| Compound | Case | Method | Energy relative to the unstrained structure [meV atom⁻¹] | Axial stress under uniaxial loading (tensile positive) [GPa] |
|---|---|---|---|---|
| FeSb3 skutterudite | -0.8% [111] uniaxial strain | MACE-MPA-0 (machine-learned potential) | 0.473 | -0.783 |